## Sc3Ru2Co [Cmmm]
DFT (LDA) results
density of states within about 0.2 eV of the Fermi level: 0.788 states/eV per atom

## NbCo3, (0001) film, about 14 Å thick
DFT (LDA) results
density of states within about 0.2 eV of the Fermi level: 1.184 states/eV per atom
spin polarisation near the Fermi level: -20.14 %
largest spin moment on one atom: 0.857 μB

## BaRuIrAs$_{2}$ [I$\bar{4}$m2, no. 119], (100) slab, t$_{film}$ = 6.1 Å
HISS results
density of states within about 0.2 eV of the Fermi level: 0.341 states/eV per atom

## CaRh$_{2}$GaGe [I4mm, no. 107], (100) slab, t$_{film}$ = 4.2 Å
DFT-r2SCAN results
density of states within about 0.2 eV of the Fermi level: 0.666 states/eV per atom

## CaLaS2 [P4/mmm]
r2SCAN+SOC results
density of states within about 0.2 eV of the Fermi level: 0.306 states/eV per atom
mean Fermi velocity: 7.510 10⁵ m/s

## CaNiIn2 [Cmcm], (001) surface, 15.0 Å film
HSEsol results
density of states within about 0.2 eV of the Fermi level: 0.504 states/eV per atom

## LaZrNi$_{2}$Ge$_{2}$ [P$\bar{3}$m1, no. 164], (11$\bar{2}$0) slab, t$_{film}$ = 6.3 Å
rev-vdW-DF2 results
density of states within about 0.2 eV of the Fermi level: 1.013 states/eV per atom

## Co$_{2}$NiAl$_{3}$ [P3m1, no. 156], (11$\bar{2}$0) slab, t$_{film}$ = 4.0 Å
PBEsol+SOC results
density of states within about 0.2 eV of the Fermi level: 0.908 states/eV per atom
largest spin moment on one atom: 1.670 μB
largest orbital moment on one atom, in size: 0.090 μB

## Ti2CoGa [P4/mmm], (110) surface, 5.9 Å film
DFT-r2SCAN results
density of states within about 0.2 eV of the Fermi level: 0.762 states/eV per atom

## TiPtGe$_{2}$ [Pmc2$_{1}$, no. 26], (010) slab, t$_{film}$ = 12.9 Å
DFT (LDA) results
density of states within about 0.2 eV of the Fermi level: 0.692 states/eV per atom

## MgYPt4Al2 [R-3m]
DFT-HSE06 results
density of states within about 0.2 eV of the Fermi level: 0.366 states/eV per atom

## HfGe2 [P6222], (0001) surface, 11.6 Å film
DFT-HSE06 results
remark: doubtful
density of states within about 0.2 eV of the Fermi level: 0.395 states/eV per atom

## HfZrGe$_{2}$ [Pmc2$_{1}$, no. 26], (010) slab, t$_{film}$ = 5.3 Å
DFT-r2SCAN results
density of states within about 0.2 eV of the Fermi level: 1.085 states/eV per atom

## Ca$_{2}$Pd$_{2}$Bi [C2/c, no. 15], (010) slab, t$_{film}$ = 11.3 Å
DFT-r2SCAN results
density of states within about 0.2 eV of the Fermi level: 0.395 states/eV per atom

## Cu$_{8}$Si [I4/mmm, no. 139], (100) slab, t$_{film}$ = 3.8 Å
DFT-HSE06 results
density of states within about 0.2 eV of the Fermi level: 0.270 states/eV per atom

## TiNbRu3Al [Amm2], (010) surface, 6.4 Å film
rMS-RPBEl results
density of states within about 0.2 eV of the Fermi level: 0.640 states/eV per atom